{"formula": "lacunar spinel GaTa4Se8", "case": "element: Se", "xc": "r2SCAN", "mean Se 3d5/2 core-level shift due to screening [eV]": 0.26}